First-principles data

Within HSE06 on r2SCAN geometries, an O atom (bonded to 1 Ga and 2 Zn at 1.83 to 1.97 Å) in low-density amorphous InGaZnO₄ (5.24 g/cm³) (defect-free, quenched sample 6) (remark: such values missed their lab check; a learned potential made the glass) is found to have a ¹⁷O quadrupolar coupling constant C_Q of 5.35 MHz.